Calculated properties

Calculations on Cs3TaNb2O9 in No. 8 (at the lattice parameters of Rb3TaNb2O9) with HSE06@PBE yield a calculated direct band gap of 3.989 eV. With HSE06@PBE, we obtain for LiBPbO4 in No. 82 a calculated bandgap energy of 2.67 eV.